Calculated properties

Calculations on an O atom (bonded to 1 In, 1 Ga and 1 Zn; 3.20 Å from the defect) at interstitial H (charge -1; as a hydroxyl; nearest metals Ga at 2.4 Å, Ga at 2.4 Å, In at 2.6 Å, In at 2.6 Å and Ga at 3.0 Å) in amorphous phase of In-Ga-Zn-O with 1:3:2 cation stoichiometry with r2SCAN meta-GGA (remark: such values missed their lab check; a learned potential made the glass; it may ionize in a larger cell; metals trap two of the electrons, and in HSE06 such forms are almost never as stable as charge +1) yield a quadrupole coupling C_Q of ¹⁷O of 4.96 MHz and a field-gradient asymmetry η of 0.28.

Calculations on aqueous Sn–N bond scission via acid hydrolysis with H3O⁺ in a Sn(OH)3-NHSn(OH)3 cluster representing the oxidized surface of tin nitride (hydrolysis reaction, 3 additional explicit waters, etchant concentration 1 mol/L) with ωB97M-V/C-PCM//B3LYP-D4 (remark: this method missed its lab check; rough, as its top isn't a saddle; the metal has fewer neighbors than in many solids, so may react far more easily than its film; the metal may hold too few waters; ωB97M-V's barriers on metals are below measured ones; forms with a further bridge, which can be much lower, were left out) yield a Gibbs energy barrier at 25 °C (largest rise from the reactants or any minimum reached first) of 53.0 kJ/mol and a log10 of the Eyring rate per bond in s⁻¹ (25 °C, 1 mol/L of etchant) of 3.5.

With transition-state theory on ωB97M-V//r2SCAN+rVV10, we obtain for the reaction O-H* + MoOF4 → O-MoOF3* + HF on hydroxylated m-ZrO2(-111) with 4.5 bridging OH/nm² (in-plane cell area 1.33 nm², pressure of the gas 10 Pa) (remark: r2SCAN+rVV10 missed its lab check on sticking probabilities; a lower path may exist) a log10 of the reverse rate constant in s⁻¹ (250 °C) of 3.1 and a log10 of the reaction probability per collision (250 °C) of 0.0.

Calculations on the reaction [C5H9O2]* + Ru(tmm)(CO)3 → [C5H9O2]Ru(tmm)(CO)2* + CO (Ru(tmm)(CO)3 = tricarbonyl(trimethylenemethane)ruthenium) at a full inhibitor layer of pivalic acid (bound by tBuCOOH + OH* → C5H9O2* + H2O; 2.8 per nm²) on a-SiO2 slab with 4.1 surface OH per nm² (in-plane cell area 1.45 nm², pressure of the gas 10 Pa) with transition-state theory on r2SCAN+rVV10 (remark: not checked against measurements; an unconfirmed saddle; one patch of a glass that a learned potential made; the slab has a lower form; with estimated vibrations) yield a Arrhenius activation energy of the reaction from the adsorbed state (250 °C) of 2.13 eV, a log10 of the prefactor of the reaction from the adsorbed state in s⁻¹ (250 °C) of 11.9, a log10 of the rate constant of the reaction from the adsorbed state in s⁻¹ (250 °C) of -8.6, a log10 of the reverse rate constant in s⁻¹ (250 °C) of 8.9 and a log10 of the reaction probability per collision (250 °C) of -21.1.